* 4H-silicon carbide, Ru-for-C substitution, 2a site, CN = 4 (Si), d_avg = 1.89 Å: hybrid DFT (HSE06) Ru–Si nearest-neighbour bond length for charge -1 2.18 Å, distance of the Ru atom from the lattice site, charge -1 0.55 Å, Ru–Si nearest-neighbour bond length for charge -2 2.20 Å, distance of the Ru atom from the lattice site, charge -2 0.64 Å